BaGeNi$_2$ (space group P6$_3$/mmc, hexagonal) was studied in SevenNet-l3i5 (machine-learned potential), where its formation energy from the elements equals -0.4 eV per atom.

Within r2SCAN+SOC, Mo$_4$N$_4$V (space group I4/m, tetragonal) is found to have a formation energy from the elements of -0.5 eV per atom.

AlIn$_5$N$_3$Sb$_3$ (space group P3m1, trigonal) was studied in r2SCAN, where its formation energy from the elements equals 0.1 eV per atom.

Hf$_4$Ir (space group Ibam, orthorhombic) was studied in vdW-DF-cx (remark: doubtful: it includes the strain energy of another functional's geometry), where its formation energy from the elements equals -0.3 eV per atom.

CrIr2Ni9 (space group P4/mmm) was studied in OFR2 (remark: doubtful: it includes the strain energy of another functional's geometry), where its formation energy from the elements equals 0.0 eV per atom.

Within rev-vdW-DF2, ordered ZrSe$_{1.25}$S$_{0.75}$ (space group Pm, monoclinic) (remark: doubtful: it includes the strain energy of another functional's geometry) is found to have a formation energy from the elements of -1.5 eV per atom.

Within PET-OMat-S (machine-learned potential), Au$_7$Ni (space group I4/mmm, tetragonal) is found to have a formation energy from the elements of 0.0 eV per atom.

Within r2SCAN, Bi$_3$CoCu (space group P6$_3$mc, hexagonal) is found to have a formation energy from the elements of 0.3 eV per atom.